fergusonite lanthanum niobate, hydrogen interstitial (H_i)
functional: r²SCAN with HSE06 band edges
ZPL energy for hole capture by the -1 charge state: 3.59 eV
Franck-Condon shift dFC for capture of a hole by a center of charge -1: 2.50 eV
emission maximum assuming radiative hole capture by a center of charge -1: 1.09 eV
luminescence band width at 300 K for capture of a hole by the defect with charge -1: 0.91 eV

Cs3(B12H12)Cl [R-3m], (01-12) surface plane, top layer half a plane of Cs2H4, then H, from the bulk band edges
functional: hybrid DFT (HSE06)
ionisation energy: 6.41 eV

zinc-blende aluminium phosphide [F-43m], phosphorus on the aluminum site (P_Al)
functional: hybrid DFT (HSE06)
charge-state transition level (1+/2+) referenced to the VBM: 1.27 eV
charge-state transition level (1+/2+) under the CBM: 1.02 eV
charge-state transition level (0/1+) referenced to the VBM: 1.67 eV
charge-state transition level (0/1+) under the CBM: 0.62 eV
charge-state transition level (1-/0) referenced to the VBM: 2.29 eV
charge-state transition level (1-/0) under the CBM: 0.00 eV

ordered Mg0.5Cd0.5SiAs2 [I-4], silicon on the magnesium site (Si_Mg)
functional: r²SCAN with HSE06 band edges
charge-state transition level (1+/2+) referenced to the VBM: 0.93 eV
charge-state transition level (1+/2+) under the CBM: 0.96 eV
charge-state transition level (0/1+) referenced to the VBM: 1.20 eV
charge-state transition level (0/1+) under the CBM: 0.69 eV

FeNbTe2 [P21/c]
functional: r²SCAN+rVV10
density of states at the Fermi energy including spin-orbit interaction: 0.28 per eV per atom

parkerite-type Rh3Bi2Se2, (001) surface plane, top layer 2 Se, then RhBi
functional: DFT (r2SCAN)
Δz of surface Se (positive away from the slab center): 0.10 Å

Sb3O4F [Cc]
functional: r²SCAN+rVV10
vacuum level shift ΔE_vac across the layer: 2.59 eV
monolayer thickness between outermost atomic centers: 7.31 Å
repeat distance per layer in the bulk: 9.99 Å
shortest interatomic distance between layers: 3.23 Å

Y4C5 [Pbam], (010) surface, ending in half a plane of Y over C and Y and, on the other side, ending in half a plane of Y over C
functional: DFT (r2SCAN)
mean surface energy γ: 1.83 J/m²
directionally averaged mean tensile surface stress f: 0.3 N/m